[scalar-relativistic r²SCAN] isolated neutral Be–Pt atom pair, lowest electronic state found, the interaction energy over the bare nuclei's repulsion (remark: not checked against measurements; lacks spin-orbit coupling, which matters here): Coulomb screening function at an internuclear distance of 1.3 Å = 0.00137, Coulomb screening function at an internuclear distance of 1.4 Å = 0.000314, Coulomb screening function at an internuclear distance of 1.5 Å = -0.000436, Coulomb screening function at an internuclear distance of 1.6 Å = -0.000952
[a collision-limit estimate on PBE0-D3(BJ)] the gas-phase reaction CoCp2 → CoCp + Cp (remark: not checked against measurements; a ground state's spin is unsure): log10 of the upper-bound first-order rate constant (s⁻¹) in the high-pressure limit at 200 °C = -18.0, log10 of the upper-bound first-order rate constant (s⁻¹) in the high-pressure limit at 300 °C = -11.4, log10 of the upper-bound first-order rate constant (s⁻¹) in the high-pressure limit at 400 °C = -6.7
[RPBE//rev-vdW-DF2] elementary step cyclo[C(CHCH₂)CCCHCH]* → cyclo[C(CHCH)CCCHCH]* + H* on the Ru(101̄5) surface: activation energy from the adsorbed reactant = 1.00 eV
[r2SCAN meta-GGA] amorphous In-Ga-Zn oxide (In:Ga:Zn = 1:3:2), Zn atom (bonded to 4 O and 1 H; to 4 O without the defect; 1.84 Å from the defect) at an O vacancy holding one H (charge +1; as H on metal; the missing O was bonded to 2 Ga and 1 Zn; nearest metals Ga at 1.7 Å, Zn at 1.9 Å, Ga at 2.1 Å, Ga at 2.9 Å and In at 3.5 Å) (remark: not checked against measurements; a learned potential made the glass; without the cell's charged background, about 0.2 eV higher per unit of positive charge; with the core hole its sign may differ): Zn 1s binding energy shift in the initial-state approximation, relative to the Zn mean in the pristine film = 0.34 eV, change in the atom's initial-state Zn 1s binding energy on introducing the defect = 0.28 eV
[r²SCAN ΔSCF on r²SCAN+rVV10 geometries] bare, unpassivated (0001) surface of the α polymorph of Al₂O₃, surface Al atom (bonded to 5 O; 1.5 Å below the adsorbate-free surface's top heavy atom) beside reacted CF2 (split into CF (on Al and O) and F (on Al)), coverage 0.73 per nm² (remark: its lab check passed, but had no case like this; other products may be lower): ΔE_B(Al 2p3/2) relative to the substrate line = 0.32 eV, Al 2p3/2 CLS in the initial-state approximation, relative to the substrate peak = 0.17 eV, final-state term of ΔE_B(Al 2p3/2) relative to the substrate peak = 0.15 eV
[r2SCAN meta-GGA] Ti₂N in P4₂/mnm, #136, interstitial H diffusion, at the highest saddle for diffusion in three dimensions, H next to 4 Ti and 2 N (remark: rough, from a coarse k-mesh): trace of the relaxation volume tensor = 2.3 Å3
[rev-vdW-DF2//r²SCAN+rVV10] NH₂/m-ZrO₂(1̄11) adsorption system, fluorinated surface with 18.0 fluorine atoms/nm², coverage 0.75 per nm², intact (remark: not checked against measurements; the surface is metastable, as it has a lower form): energy of adsorption, negative when adsorption is favorable = -0.98 eV
[scalar-relativistic Hartree-Fock] an isolated pair of neutral Cr and Pb atoms, lowest electronic state found, relative to the separate atoms (remark: not checked against measurements): V(r = 0.7 Å) = 791.4 eV, V(r = 0.8 Å) = 474.0 eV, V(r = 0.9 Å) = 299.5 eV
[PBE0-D3(BJ)] gas-phase reaction BF2Cl → BFCl + F (remark: not checked against measurements): bond dissociation enthalpy (BDE) at 298 K = 683.4 kJ mol⁻¹, reaction entropy change at 298 K, 1 bar = 147 J/(mol K)
[r²SCAN+SOC + Boltzmann transport with a constant mean free path] Pt₂YSi₂ in I4/mmm, #139, r2SCAN structure (remark: the same calculation in r2SCAN missed its lab check): ordinary Hall coefficient for B ∥ a and ω_cτ ≪ 1 at 295 K (R_H < 0 for electrons) = 2.06 ×10⁻¹⁰ m³/C, ordinary Hall resistivity per unit field ρ_H/B at 295 K for weak B along c (negative for electron-like conduction) = -0.084 ×10⁻¹⁰ m³/C, direction-averaged ordinary low-field Hall coefficient R_H at 295 K (negative for electrons) = 1.34 ×10⁻¹⁰ m³/C
[r²SCAN+rVV10] H-covered Cu(100) at a coverage of 3.9 H atoms/nm², starting from the clean surface, 1.01 nm² cell (remark: this method missed its lab check on level shifts): φ = 4.59 eV, work function change upon surface modification = 0.00 eV
[rev-vdW-DF2] solid Ta(C9H20N3)(NMe2)4 (C9H20N3 has SMILES CCN=C([N-]C(C)(C)C)N(C)C), molecular crystal, space group P21/c, 4 formula units per primitive cell: average Ta-N bond distance = 2.120 Å, shortest nonbonded H...H distance between molecules = 2.17 Å, shortest intermolecular carbon–hydrogen contact distance = 2.83 Å, shortest nonbonded C...C distance between molecules = 3.51 Å
[r2SCAN meta-GGA] single hydrogen atom at an oxygen vacancy site in amorphous In-Ga-Zn oxide, cation ratio In:Ga:Zn = 2:1:3, charge -1, with H bonded to In at 1.78 Å, Zn at 1.80 Å, and 2.48 Å from the nearest O (remark: a learned potential made the glass; this method's wavenumbers just missed their lab check): ω_max of H (harmonic) = 1677 cm^-1, Bader net charge on hydrogen = -0.46 e
[a collision-limit estimate on ωB97M(2)//PBE0-D3(BJ)] gas-phase reaction GaH2(NMe2) → GaH(NMe2) + H (remark: not checked against measurements): log10 of the upper-bound first-order rate constant (s⁻¹) in the high-pressure limit at 200 °C = -21.0, log10 of the upper-bound first-order rate constant (s⁻¹) in the high-pressure limit at 300 °C = -14.4, log10 of the upper-bound first-order rate constant (s⁻¹) in the high-pressure limit at 400 °C = -9.7
[HSE06 hybrid DFT] monoclinic (P21/c) HfO2 with Tb on 12.5% of the cation sites and compensating vacancies on 3.12% of the O sites, stress-free, one quasi-random Hf28Tb4O62 cell (remark: not checked against measurements): ε_∞ (mean) = 4.17
[LAK + Boltzmann transport with a constant mean free path] Ni2In3 in P-3m1, r2SCAN structure (remark: not checked against measurements): relative resistivity change in a transverse magnetic field (orbital effect, averaged over three axes, B times mean free path of 100 T nm) = 0.97 %, relative resistivity change in a transverse magnetic field (orbital effect, averaged over three axes, B times mean free path of 1000 T nm) = 28 %, orbital LMR at B × MFP = 100 T nm (mean of three axes) = 0.46 %, orbital LMR at B × MFP = 1000 T nm (mean of three axes) = 7.8 %